{"compound": "Ca2MgZn4Ge3", "space_group": "P-4m2", "method": "GAM", "density of states within about 0.4 eV of the Fermi energy [states/eV per atom]": 0.249}
{"compound": "trigonal Sr2SH2", "space_group": "P-3m1", "method": "PET-MAD-S 1.6 (machine-learned potential)", "Hill shear modulus [GPa]": 35.29, "Young's modulus E in the Hill approximation [GPa]": 83.98, "Poisson's ratio ν_H in the Hill approximation": 0.190, "longitudinal acoustic velocity (polycrystalline average) [km s⁻¹]": 5.279, "polycrystalline shear wave velocity [km s⁻¹]": 3.266, "Debye temperature from elastic constants [K]": 388.6}
{"compound": "triclinic InGa2TeSe2", "space_group": "P1", "method": "HISS", "calculated largest gap near E_F [eV]": 1.560, "calculated energy gap between occupied and unoccupied states [eV]": 1.560}
{"compound": "AlB2-type vanadium diboride", "space_group": "P6/mmm", "system": "tungsten-for-vanadium substitution (W_V), 1-in-8 replacement", "method": "DFT-PBEsol", "ΔE_sub [eV]": 1.81}
{"compound": "(010)-oriented orthorhombic HfCo6Ga5 surface", "space_group": "Cmmm", "system": "slab thickness = 18.3 Å", "method": "DFT-HSE06", "calculated band gap [eV]": 0.00}
{"compound": "(11-20)-oriented rhombohedral PtNiF2 surface", "space_group": "R-3m", "system": "slab thickness = 4.2 Å", "method": "HSE12", "remark": "doubtful: a missing or small moment may come from starting with too little spin, or none", "magnetization M [μB per atom]": 0.50}
{"compound": "tetragonal Mg4In3Cd", "space_group": "P4/mmm", "method": "DFT-r2SCAN", "density of states within about 0.4 eV of the Fermi energy [states/eV per atom]": 0.355}
{"compound": "KGaSe2", "space_group": "C2/c", "method": "HISS", "conduction-band effective mass [m₀]": 0.26}